Simulation summary

the (1 1 12)[1-10] symmetric tilt grain boundary in C11b WSi2
functional: RPBE
remark: not checked against measurements
GB energy: 2.380 J/m²

the reaction CHCHCCCH2CHC* → CCHCH2CCCHC* + H* on Ir(111)
functional: rev-vdW-DF2
carbon-hydrogen distance in the activated complex (bond being broken): 1.49 Å
absolute value of the transition-state imaginary frequency, frozen slab: 818 1/cm
Q_ads^TS (Bader, net): -0.85 e
zero-point energy correction to the forward activation energy: -0.14 eV

pristine Ru(0001), reaction HfCpCl3 → Hf(C5H5)Cl2* + Cl* (HfCpCl3 = trichloro(cyclopentadienyl)hafnium) at a full inhibitor layer of acetylacetone (enol) (bound by Hacac → C5H7O2* + ½ H2; 2.5 per nm²), less one molecule per cell,, 1.57 nm² cell, gas at 10 Pa
functional: transition-state theory on optB88-vdW//r²SCAN+rVV10
remark: not checked against measurements; an unconfirmed saddle; the inhibitors move aside, over an unknown barrier; with estimated vibrations
Arrhenius activation energy of the reaction from the adsorbed state at 250 °C: 0.33 eV
lg(k/s⁻¹) for the reaction starting from the adsorbed state, 250 °C: 10.0
log10(k_−1/s⁻¹) for the reverse step at 250 °C: 4.8
base-10 logarithm of the per-site forward rate in s⁻¹ at 250 °C, assuming no reverse reaction: 4.1

hydroxylated α-cristobalite SiO₂(101) with 4.9 single silanols per nm², etch step (*O)3Si(OH) + HF(g) → (*O)2SiF(OH) + *OH (HF breaking the Si-O back bond, with a neighbouring group of the surface as the proton's relay), 1.63 nm² cell
functional: r²SCAN+rVV10
Si-F separation at the saddle point (bond formed in the reaction): 1.79 Å
O-H distance at the transition state (a bond that the reaction forms, shorter of two): 1.00 Å
O-H distance at the transition state (a bond that the reaction forms, longer of two): 1.30 Å
fluorine-hydrogen distance in the transition-state geometry, for the bond that breaks: 1.64 Å
oxygen-hydrogen distance in the transition-state geometry, for the bond that breaks: 1.17 Å
silicon-oxygen distance in the transition-state geometry, for the bond that breaks: 1.77 Å

amorphous Si3N4 with 4.3 NH2 and 4.3 NH per nm², reaction Mo(cht)(CO)3 → Mo(cht)(CO)2* + CO (Mo(cht)(CO)3 = tricarbonyl(cycloheptatriene)molybdenum) at a full inhibitor layer of butanal (bound by butanal → C4H8O*; 0.9 per nm²), 1.16 nm² cell
functional: r²SCAN+rVV10
remark: not checked against measurements; its edge-sharing tetrahedra may be unusually reactive; one patch of a glass that a learned potential made; the slab has a lower form
ΔE, separated reactants → adsorbed products: -0.03 eV
reaction energy including product desorption, relative to the separated reactants: 0.20 eV

gas-phase reaction Ir(iPr-amd)(chd) + H2 → IrH(chd) + HiPr-amd, chd: 1,3-cyclohexadiene, iPr-amd: N,N'-diisopropylacetamidinato
functional: r²SCAN-D4//PBE0-D3(BJ)
remark: not checked against measurements
298 K reaction enthalpy: 151.1 kJ/mol

H₃PO₄-assisted Si-O hydrolysis step in aqueous etching of SiO₂ (modeled by the Si(OH)₃-OSi(OH)F₂ cluster), 3 further explicit waters, etchant at 1 mol/L, associative path
functional: PBE0-D3(BJ)/SMD//B3LYP-D4
remark: this method missed its lab check
ΔG of the reactant complex vs. separated reactants (25 °C): -13.2 kJ/mol
Gibbs free energy of the first intermediate (adduct) relative to the separated reactants at 25 °C: 37.7 kJ/mol
Gibbs free energy of the second intermediate (adduct) relative to the separated reactants at 25 °C: 63.7 kJ/mol
relative free energy of the product complex (PC) at 25 °C, with the sum of the isolated reactants set to zero: 5.4 kJ/mol

the aqueous oxidation of the Si-Sn bond of SiH2(OH)-SnH3 (a cluster model of SiGeSn) by H2O2, 3 further explicit waters, etchant at 1 mol/L, multistep oxidation
functional: r²SCAN-D4/SMD//B3LYP-D4
remark: this method missed its lab check; the change with temperature is unreliable; a lower path may exist
log10 of the Eyring rate constant per bond (s⁻¹) at 80 °C and 1 M etchant: 4.0

Ta(CH₃)F₄* dissociation to TaF₄* + CH₃* on Al₃Ta(110)-Al
functional: optB88-vdW//rev-vdW-DF2
remark: this method puts whole depositions too far uphill
surface reaction energy ΔE, each adsorbate in its own cell: -0.11 eV

Si0.5Ge0.5(100)-(2×1), with one H on each dimer atom, etch step (*Ge)(*GeH)(*Si)SiH + HF(g) → (*Ge)(*GeH)(*Si)SiF + H2(g) (HF replacing H), at a site where one Si atom starts bonded to H at 1.49, Si at 2.36, Ge at 2.40, Ge at 2.45 Å, 1.22 nm² cell
functional: HSE06-D3(BJ)//r²SCAN+rVV10
remark: r2SCAN+rVV10 missed its lab check on barriers; one random arrangement of the alloy
reaction barrier with respect to the adsorbed reactant: 1.43 eV
transition-state energy vs. reactants at infinite separation: 1.24 eV
E_TS − E_products(ads): 2.17 eV
overall activation barrier including product desorption (maximum energy increase from any state to a subsequent one): 1.43 eV

gas-phase reaction As(OiPr)3 + NH3 → As(NH2)(OiPr)2 + iPrOH
functional: transition-state theory on r²SCAN-D4//PBE0-D3(BJ)
remark: not checked against measurements; the barrier from the reactants' complex may be much higher
log10 of the rate per molecule in s⁻¹ at a co-reactant partial pressure of 100 Pa and 200 °C: -7.9
log10 of the rate per molecule in s⁻¹ at a co-reactant partial pressure of 100 Pa and 300 °C: -6.2
log10 of the rate per molecule in s⁻¹ at a co-reactant partial pressure of 100 Pa and 400 °C: -4.9

gaseous Li(OH)
functional: PBE0-D3(BJ)
Li-L bond length (L bound through O): 1.579 Å
partial charge on the central Li from IAO population analysis: 0.94 e
central-atom Li charge from Bader charge analysis: 0.91 e

MoO2Cl2 adsorbed on bare monoclinic ZrO2(-111), coverage 0.75 per nm², intact
functional: r²SCAN+rVV10
remark: at best metastable, as a reacted form is lower in r2SCAN+rVV10
net atoms-in-molecules (Bader) charge on the adsorbate: -0.32 e
adsorption-induced change in vacuum level, ΔE_vac: 0.81 eV

free-standing (10-11) film of 8 cation layers cut from hexagonal (P-3m1) La2O3, indexed on a 3.9 × 3.9 × 6.1 Å cell, bare
functional: r²SCAN on r²SCAN+rVV10 geometries
remark: not checked against measurements
surface energy σ (mean of both faces): 1.3 J/m²
energy relative to the bulk hexagonal (P-3m1) phase: 277.4 meV per cation
magnitude of the vacuum-level step across the film: 0.01 eV

gas-phase ion-pair formation e⁻ + Zn(tBu)2 → Zn(tBu)⁻ + tBu⁺ + e⁻
functional: r²SCAN-D4//ωB97X-D3(BJ)
remark: not checked against measurements
E_th (thermochemical, 0 K): 8.08 eV

amorphous oxide of In and Ga in the atomic ratio 1:5, O atom (bonded to 3 Ga at 1.80 to 1.93 Å), defect-free, quenched sample 1
functional: r²SCAN with semicore states
remark: such values missed their lab check; a learned potential made the glass; the sign means little, as η is near 1
oxygen-17 quadrupolar coupling C_Q: -5.26 MHz